Computed values

BaVSn2F8 (space group P-1), (110) face, 10.4-Å-thick slab by vdW-DF2 → highest spin moment of any atom 2.659 μ_B
Mg2Ge3O8 (space group P6_3mc), neutral missing Mg atom (6-fold site), supercell size: 26 atoms, reference: pure elements by DFT (r2SCAN) → ΔE_f 10.06 eV
AgCuBiO4 (space group Imma), neutral Bi antisite on the Cu site, supercell size: 28 atoms, reference: pure elements by DFT (r2SCAN) → ΔE_f -0.19 eV
Nb2O5 (niobium pentoxide) (space group P-1), Nb-site Ru, 1 of 8 replaced by hybrid DFT (HSE06) → computed widest band gap in the vicinity of the Fermi level 2.324 eV, computed HOMO-LUMO gap 2.324 eV, total spin moment m_s of the cell 3 μ_B, highest spin moment of any atom 1.464 μ_B [measured: undoped Nb2O5 (U3O8 type): band gap = 3.3 eV]
LuCo2Ge2 (space group I4/mmm), (100) face, 3.9-Å-thick slab by r2SCAN+rVV10 → surface energy σ 2.04 J/m²
MgLi2SiSe4 (space group I-42m) by DFT-PBEsol → one-third of the trace of the high-frequency dielectric tensor 5.092, directionally averaged long-wavelength refractive index 2.257, optical anisotropy Δn (n_e − n_o) -0.018
Li2H6PtO6 (space group P-3), Li-site Pb, 1 of 6 replaced by r2SCAN+D3(BJ) → computed widest band gap in the vicinity of the Fermi level 1.664 eV, computed HOMO-LUMO gap 0.000 eV
Fe3As (space group Pm-3m), (111) face, 4.1-Å-thick slab by r2SCAN+rVV10 (remark: doubtful) → surface energy σ 1.74 J/m²
Ru3GaAl2 (space group Cmmm), neutral missing Ga atom, periodic cell with 24 atoms by vdW-DF-C09 → density of states within about 0.4 eV of the Fermi energy 0.937 states/eV per atom
chalcopyrite-ordered Ga2AsSb, (110) face, 4.2-Å-thick slab by GW (G0W0@r2SCAN) → computed VBM–CBM gap 2.60 eV [measured: bulk GaAs0.5Sb0.5 (alloy, F-43m): band gap = 0.81 eV]
GeSi8C (space group Cm), neutral Si antisite on the Ge site, supercell size: 60 atoms, reference: pure elements by PET-OMAD-S (machine-learned potential) → ΔE_f -0.07 eV
Ti2V4W3 (space group P-3m1), (10-11) surface, 10.2 Å film by DFT (r2SCAN) (remark: doubtful) → computed VBM–CBM gap 0.00 eV
Ti5MnIr6 (space group Immm), Ti-site Zr (next to 8 Ir), 1 of 10 replaced by DFT-PBEsol → substitution energy E_sub 0.98 eV
Ti2IrGe2 (space group P4/mnc), neutral H interstitial, supercell size: 40 atoms, reference: pure elements by SCAN+rVV10 (remark: doubtful: it includes the strain energy of another functional's geometry) → ΔE_f 0.08 eV
Y4InS3 (space group I4/mmm) by DFT (r2SCAN) → density of states within about 0.4 eV of the Fermi energy 0.267 states/eV per atom, G_VRH 48.80 GPa, VRH Young's modulus 121.3 GPa, single-crystal elastic constant C11 185.4 GPa, single-crystal elastic constant C12 25.22 GPa, single-crystal elastic constant C13 23.31 GPa
TlMnCl3 (thallium manganese chloride) (space group Pnma), (010) face, 3.8-Å-thick slab by DFT (r2SCAN) → surface energy σ 0.15 J/m²
Si5Ge4Sn (space group C2) by DFT (r2SCAN) → unit-cell parameter a 12.57 Å, lattice constant b 5.641 Å, length of lattice vector c 8.908 Å, conventional unit cell angle β 134.9 deg
BaAl2S4 (barium thioaluminate) (space group I422), (100) face, 3.8-Å-thick slab by BEEF-vdW → E_vac − E_VBM 6.08 eV
α-strontium metasilicate (space group C2/c), Sr-site In (site 2 of 2), 1 of 6 replaced by vdW-DF-C09 (remark: doubtful) → computed widest band gap in the vicinity of the Fermi level 2.473 eV
Rh3Co13 (space group P-6m2), Mn substituting for Rh (site 1 of 2), 1 in 9 by DFT-PBEsol → density of states within about 0.4 eV of the Fermi energy 1.210 states/eV per atom, spin polarization near the Fermi level -29.35 %, total spin moment m_s of the cell 71.74 μ_B, highest spin moment of any atom 2.733 μ_B
SrCa2Al (space group P4/mmm), (110) face, 5.3-Å-thick slab by DFT (LDA) → vacuum work function 2.02 eV
MoPd12Sn3 (space group P4/mmm), neutral missing Sn atom (site 1 of 2), supercell size: 32 atoms, reference: pure elements by SevenNet-0 (machine-learned potential) → ΔE_f 2.87 eV
Sc4Ir2In (space group R-3m) by DFT (LDA) → density of states within about 0.4 eV of the Fermi energy 0.627 states/eV per atom
MgNi2P2 (space group I4/mmm), Cu substituting for Ni, 1 in 10 by hybrid DFT (HSE06) (remark: doubtful: it includes the strain energy of another functional's geometry) → substitution energy E_sub 0.90 eV